Ti₂WZn (Fm3̄m) was studied in DFT-r2SCAN, where its shear modulus G equals 58 GPa and its Young's modulus of elasticity equals 154 GPa.